First-principles data

r2SCAN run on Fe6RhSi (space group P4/mmm, tetragonal) finished: average Bader volume per Fe atom = 11.1 Å3, average Bader volume per Rh atom = 16.1 Å3, average Bader volume per Si atom = 14.1 Å3
r2SCAN run on BiNi2SbSr (space group P2_1/m, monoclinic) finished: bulk resistivity times mean free path along the axis where the product is largest = 46.0 ×10⁻¹⁶ Ω m²
r2SCAN run on EuK3O7Si2 (space group P6_3/mmc, hexagonal) finished: effective density of states in the valence band at 300 K = 7.9e+20 cm⁻³, energy separation to the next valence band of the same spin = 0.00 eV, separation of the valence-band edges of the two spin channels = 0.30 eV
r2SCAN shifted to the HSE06 gap run on Gd2O7Ti2 (space group C2/m, monoclinic) finished: direct optical absorption onset E_onset at 1 μm⁻¹ = 5.76 eV, calculated energy difference ΔE (absorption onset minus band gap) = 0.13 eV, direct optical absorption onset E_onset at 10 μm⁻¹ = 5.82 eV, α at 589 nm (direct transitions only) = 0.00 per μm, ideal solar cell efficiency for a 0.5 μm thick absorber with direct absorption only = 0.0 %
r2SCAN+rVV10 run on Cs2RhBr4F2 (space group I4/mmm) finished: magnetic moment per atom = 0.1 μB/atom
HSE06 run on HfS4Te (space group P2/m, monoclinic) finished: calculated energy gap = 1.6 eV
r2SCAN run on BaN4Ta2 (space group Cc, monoclinic) finished: G-modulus = 19.3 GPa, modulus of elasticity in tension = 49.3 GPa, Poisson ratio (ν) = 0.28, ρ = 6.80 g cm⁻³, bulk modulus of elasticity = 30.8 GPa, universal elastic anisotropy (A_U) = 3.2
r2SCAN+rVV10 run on ClCsK2Te (space group Cmcm, orthorhombic) finished: E_hull = 74 meV atom⁻¹, cohesive energy = 2.89 eV/atom, ρ = 2.89 g cm⁻³, DFT+SOC formation energy = -1.600 eV/atom
r2SCAN+U run on AgF6FeRb2 (space group Fm-3m, cubic) finished: Rb 4p PDOS per atom integrated over occupied states = 6.0, rubidium 4p band centre (filled states only, valence band top at zero) = -9.63 eV, Ag 4d PDOS per atom integrated over occupied states = 9.9, silver 4d band centre (filled states only, valence band top at zero) = -1.13 eV, Fe 3d PDOS per atom integrated over occupied states = 5.5, iron 3d band centre (filled states only, valence band top at zero) = -6.73 eV
r2SCAN run on ordered RuGa0.25Al0.75 (space group Pmmm, orthorhombic) finished: formation energy = -0.6 eV/atom
r2SCAN run on CFeLaN (space group P4/nmm, tetragonal) finished: μ_Fe = 2.17 Bohr magnetons, μ_C = -0.06 Bohr magnetons, μ_N = -0.05 Bohr magnetons
r2SCAN run on Fe4IrV (space group C2/m, monoclinic), iridium-193 Mössbauer spectra finished: isomer shift (IS) at the Ir site relative to Ir metal = 0.64 mm/s
r2SCAN run on CNTa4 (space group C2/m, monoclinic) finished: real part of the dielectric function at 633 nm = 1.6, imaginary part of the dielectric constant at a wavelength of 633 nm = 20
r2SCAN run on Ca3H2O10Si3 (space group P-1, triclinic) finished: electron effective mass at 3° from [101] = 0.48 m0, electron effective mass at 12° from [110] = 0.49 m0, electron effective mass at 18° from [1−10] = 0.51 m0
r2SCAN run on Cu6Pd12Sn (space group R-3, rhombohedral) finished: Sn 5p PDOS per atom integrated over occupied states = 2.5, E_F-referenced center of mass of the occupied Sn 5p partial DOS = -4.31 eV
r2SCAN run on Ir2PdY4 (space group R-3m, rhombohedral) finished: elastic modulus c11 = 152 GPa, elastic modulus c12 = 73.9 GPa, elastic modulus c13 = 81.5 GPa, elastic modulus c33 = 137 GPa, elastic modulus c44 = 52.3 GPa, elastic modulus c14 = 16.4 GPa
r2SCAN run on Au3BeSr (space group P4/nmm, tetragonal) finished: real part of the dielectric function at 633 nm = -9.5, imaginary part of the dielectric constant at a wavelength of 633 nm = 19
r2SCAN run on CuO20Ru4Sr10 (space group I4/m, tetragonal) finished: cell volume per atom = 14 Å³/atom
r2SCAN run on AlGaPtRu (space group Pmmm, orthorhombic) finished: N(E_F) including spin-orbit coupling = 0.18 per eV per atom
r2SCAN run on Si4W3 (space group I4/mmm, tetragonal) finished: cell volume per atom = 14 Å³/atom
r2SCAN+rVV10 run on HLi3O4Te (space group P2_1/m, monoclinic) finished: formation energy = -1.8 eV/atom
r2SCAN run on AsLiNpO (space group P4/nmm, tetragonal) finished: net magnetization = 0.53 T, DOS spin polarization at E_F = 47 %
r2SCAN run on Ag3Ca2Mg (space group P6_3/mmc, hexagonal) finished: average Ca Bader charge = 1.32 e, average Mg Bader charge = 1.19 e, average Ag Bader charge = -1.28 e
HSE06 run on ErLi2Se4Y (space group P2/m, monoclinic) (remark: 4f levels left out) finished: calculated direct band gap = 2.42 eV